Calculations on a C atom (in a molecule with no bond to the surface; bonded to 3 H and O; one of 3 alike) of intact adsorbed Si(nPr)(OMe)3 on CH3-terminated amorphous SiO2 (4.1 Si-CH3 nm⁻²) (0.69 nm⁻² coverage) with PBEsol ΔSCF on r²SCAN+rVV10 geometries (remark: not checked against measurements; one small patch, and a learned potential made the glass) yield a core-level C 1s binding-energy shift (relative to C bonded to 3 H and O in gaseous Si(nPr)(OMe)3, a mean over 3 such atoms) of -0.78 eV.

With DFT-r2SCAN, we obtain for a Ga atom (bonded to 4 O; 3.74 Å from the defect) at an O vacancy (charge +2; the missing O was bonded to 2 Ga and 1 Zn; nearest metals Ga at 1.9 Å, Ga at 2.0 Å, Zn at 2.0 Å, Zn at 3.2 Å and Ga at 3.3 Å) in a-Ga-Zn-O (cation ratio Ga:Zn = 2:1) (remark: such values missed their lab check; a learned potential made the glass; includes a lasting rearrangement of the glass) a quadrupole coupling C_Q of ⁷¹Ga of 12.1 MHz and a field-gradient asymmetry η of 0.81.

Calculations on a Ga vacancy near the interface between Al2SiO5 and GaN(0001) (6.1 Å into GaN from interface 1, Ga-face GaN (0001) / Al2SiO5, 4-fold N coordination) with DFT-HSE06 (remark: one site in one model; the defect moves or rebonds away from this site; not converged with the cell's size; this method missed its lab check) yield a transition level above valence band of amorphous Al2SiO5 (+3/0) of 1.69 eV and a transition level below conduction band of amorphous Al2SiO5 (+3/0) of 4.03 eV.

With HSE06 on r²SCAN+rVV10 geometries, we obtain for anatase TiO2 with 1 B for Ti and 1 F for O in 16 formula units (lowest arrangement found, stress-free) (remark: the same calculation in r2SCAN+rVV10 missed its lab check; the rutile cell can't hold a distortion that may lower it; these methods wrongly put other TiO2 phases below rutile) an energy relative to the rutile phase of -55.7 meV per formula unit.

With DFT-PBEsol, we obtain for the band of the C-Si stretch of SiH2 bonded to C and Cl (mixed with the Si-C stretch of C bonded to four Si; one mode per cell) at the reacting site after the step SiH2Cl2(g) → SiH2Cl* + Cl* (at the two atoms of one dimer (bare Si and bare C)) on otherwise H-covered Si(001)-2×1 (2.4 nm² cell) (remark: not checked against measurements; the product may have lower forms) an infrared intensity (per cell, field normal to the surface) of 58 km/mol.

Calculations on an O atom (neighbours Zn at 1.99 Å (which has 4 O), In at 2.03 Å (5 O), In at 2.09 Å (6 O), In at 2.23 Å (6 O)) in amorphous In-Zn oxide (In:Zn = 2:1) (defect-free, quenched sample 6, 1 eV broadening, energy scale calibrated to ZnO's measured peak) with LAK with a full core hole on r²SCAN geometries (remark: such values missed their lab check; a learned potential made the glass) yield an onset of the O K-edge absorption (where the cross-section reaches 0.25 Mb) of 531.98 eV, a centroid of the O K-edge absorption (over 528 to 548 eV) of 538.69 eV, a peak energy of the O K-edge absorption (1st of 3 peaks) of 534.0 eV, a peak energy of the O K-edge absorption (2nd of 3 peaks) of 536.5 eV and a peak energy of the O K-edge absorption (3rd of 3 peaks) of 539.6 eV.

With r²SCAN on HSE06 geometries, we obtain for the complex formed by a Fe substitutional on Ga and a Mg substitutional on Ga in gallium nitride (GaN) (charge -1, spin 5/2, about Cs symmetry, nucleus: Mg with 4 N at 2.03 to 2.05 Å, part of the defect, 3.16 Å from the atom with the most spin) (remark: the isotropic part lacks core polarization) an isotropic ²⁵Mg hyperfine coupling a of -0.39 MHz and an axial ²⁵Mg hyperfine coupling b (A∥ = a + 2b) of -0.16 MHz.

Calculations on NH2 on unpassivated ZrN(100) (non-dissociative adsorption, θ = 0.73 nm⁻²) with vdW-DF2 (remark: the same calculation in r2SCAN+rVV10 missed its lab check) yield an adsorption energy (negative if bound) of -3.40 eV.